hexagonal La2O3 (P-3m1), iridium on the lanthanum site (IrLa) by HSE06 (remark: this charge state isn't settled) -> closest iridium–oxygen distance, charge state +6 1.87 angstrom, Ir off-site displacement, q = +6 0.55 angstrom, closest iridium–oxygen distance, charge state +3 1.94 angstrom, Ir off-site displacement, q = +3 0.25 angstrom, closest iridium–oxygen distance, charge state +2 1.99 angstrom, Ir off-site displacement, q = +2 0.27 angstrom
ceria (CeO2) (Fm-3m), iridium on the cerium site (IrCe) by r2SCAN (remark: this charge state isn't settled) -> closest iridium–oxygen distance, charge state +7 1.86 angstrom, Ir off-site displacement, q = +7 0.56 angstrom, closest iridium–oxygen distance, charge state +6 1.88 angstrom, Ir off-site displacement, q = +6 0.54 angstrom, closest iridium–oxygen distance, charge state +4 1.97 angstrom, Ir off-site displacement, q = +4 0.39 angstrom